{"compound": "PtV₃S₇Te", "space_group": "R3m, #160", "method": "GGA-PBEsol", "calculated bandgap [eV]": 0.00}
{"compound": "PbK₂SeTe", "space_group": "P2₁/m, #11", "method": "HSEsol", "calculated bandgap [eV]": 1.54}
{"compound": "Al2AsBi", "space_group": "I-42d", "system": "(110) surface, 8.5 Å film", "method": "TPSS", "calculated bandgap [eV]": 0.81}
{"compound": "ZrGeO₄", "space_group": "I4₁/amd, #141", "method": "SCAN", "calculated bandgap [eV]": 4.80}